Simulation summary

Calculations on hcp Ru (P63/mmc) with RPBE yield a DOS near E_F (about ±0.2 eV) of 0.822 states/eV per atom and an average Fermi velocity of 6.660 10⁵ m/s.

With vdW-DF-cx, we obtain for tetragonal GaSnTe₂ (P4/mmm, no. 123) a DOS near E_F (about ±0.2 eV) of 0.523 states/eV per atom and an average Fermi velocity of 5.703 10⁵ m/s.

Calculations on rhombohedral HfVGe₂ (R3̄m, no. 166) (on the lattice of HfTiGe2) with PBEsol yield a DOS near E_F (about ±0.2 eV) of 0.739 states/eV per atom, an average Fermi velocity of 2.376 10⁵ m/s, a spin polarization P close to the Fermi level of 43.63 % and a maximum local spin moment of 0.808 μB.

Calculations on face-centered cubic Sb with SCAN yield a DOS near E_F (about ±0.2 eV) of 0.664 states/eV per atom.

Calculations on orthorhombic FeCoB₂ (Pmn2₁, no. 31) (-1% biaxial strain in the (010) plane) with PBE yield a DOS near E_F (about ±0.2 eV) of 0.580 states/eV per atom, a spin polarization P close to the Fermi level of -65.10 %, a maximum local spin moment of 1.267 μB, an E_strain of 2.024 meV per atom and an average in-plane stress (tensile positive) of -4.325 GPa.

With revPBE, we obtain for trigonal RuMoN₂ (P3̄m1, no. 164) a DOS near E_F (about ±0.2 eV) of 0.899 states/eV per atom, an average Fermi velocity of 3.515 10⁵ m/s, a Voigt–Reuss–Hill shear modulus of 104.7 GPa, an aggregate Young's modulus Y (VRH) of 283.0 GPa, a C11 of 390.3 GPa and a C12 of 264.4 GPa.

With TPSS, we obtain for rhombohedral TaVC₂ (R3̄m, no. 166) a DOS near E_F (about ±0.2 eV) of 0.402 states/eV per atom and an average Fermi velocity of 4.995 10⁵ m/s.

With revPBE, we obtain for B2 NiMn (Pm3̄m, no. 221) a DOS near E_F (about ±0.2 eV) of 0.752 states/eV per atom, an average Fermi velocity of 3.484 10⁵ m/s, a spin polarization P close to the Fermi level of -64.95 % and a maximum local spin moment of 3.422 μB.

With WC, we obtain for a 2D slab of ReSeTe a DOS near E_F (about ±0.2 eV) of 0.879 states/eV per atom.

With PBE, we obtain for tetragonal LaRh₂As₂ (P4/nmm, no. 129) a DOS near E_F (about ±0.2 eV) of 0.697 states/eV per atom.

With revPBE, we obtain for ZrNiSi2 (P4/mmm) a DOS near E_F (about ±0.2 eV) of 0.481 states/eV per atom and an average Fermi velocity of 4.717 10⁵ m/s.

With LDA (VWN), we obtain for Be2BiBr (P3m1) a DOS near E_F (about ±0.2 eV) of 0.179 states/eV per atom.

With RPBE, we obtain for hexagonal Ti₄GaC₂Bi (P6̄m2, no. 187) (+1.5% uniaxial strain along [0001], other dimensions held) a DOS near E_F (about ±0.2 eV) of 0.503 states/eV per atom, an E_strain of 1.372 meV per atom and a uniaxial stress σ (positive in tension) of 2.791 GPa.

With PBEsol, we obtain for hexagonal AuPd (P6₃/mmc, no. 194) a DOS near E_F (about ±0.2 eV) of 1.076 states/eV per atom.

With PBE+D3(BJ), we obtain for monoclinic ordered Sr₀.₅Ca₀.₅Cd₂Bi₂ (P2/m, no. 10) (+3% biaxial strain in the (001) plane) (remark: doubtful: the average over energy may be far from the value at the Fermi level itself, and can even change the other way) a DOS near E_F (about ±0.2 eV) of 0.050 states/eV per atom.

Calculations on cubic MgBNi₃ (Pm3̄m, no. 221) (on the lattice of MgCNi3) with vdW-DF2 yield a DOS near E_F (about ±0.2 eV) of 0.762 states/eV per atom and a maximum local spin moment of 0.001 μB.

Calculations on hexagonal CoRu₃ (P6̄m2, no. 187) with PBE (remark: doubtful) yield a DOS near E_F (about ±0.2 eV) of 1.265 states/eV per atom and an average Fermi velocity of 3.800 10⁵ m/s.

Calculations on Cs2AuPCl6 (P4/mmm) with optB86b-vdW (remark: doubtful: the k-mesh, or the interpolation on it, may be too coarse) yield a DOS near E_F (about ±0.2 eV) of 0.134 states/eV per atom.

With LDA, we obtain for orthorhombic NiSi (Pmmn, no. 59) (+1.2% uniaxial strain along [010]) a DOS near E_F (about ±0.2 eV) of 0.265 states/eV per atom, an average Fermi velocity of 5.870 10⁵ m/s, an E_strain of 0.496 meV per atom and a uniaxial stress σ (positive in tension) of 0.749 GPa.

Calculations on cubic LiMg₂Ge (Fm3̄m, no. 225) (on the lattice of LiAg2Ge) with r2SCAN yield a DOS near E_F (about ±0.2 eV) of 0.411 states/eV per atom and an average Fermi velocity of 8.146 10⁵ m/s.

Calculations on tetragonal RuNiSi₄ (P4/mmm, no. 123) (-1.5% biaxial strain in the (110) plane) with PBEsol yield a DOS near E_F (about ±0.2 eV) of 0.373 states/eV per atom.

Calculations on hexagonal CaIn₂BiP (P6₃mc, no. 186) with PBE+D4 yield a DOS near E_F (about ±0.2 eV) of 0.126 states/eV per atom.

With LDA, we obtain for FePtNi6 (Pmm2) (+0.5% biaxial strain in the (001) plane) a DOS near E_F (about ±0.2 eV) of 1.276 states/eV per atom, a spin polarization P close to the Fermi level of -68.53 % and a maximum local spin moment of 2.866 μB.

With PBEsol, we obtain for L12 CuPt3 (Pm-3m) (+3.6% shear strain between [110] and [001]) a DOS near E_F (about ±0.2 eV) of 0.811 states/eV per atom, an average Fermi velocity of 4.015 10⁵ m/s, an E_strain of 7.204 meV per atom and a shear stress τ of 4.449 GPa.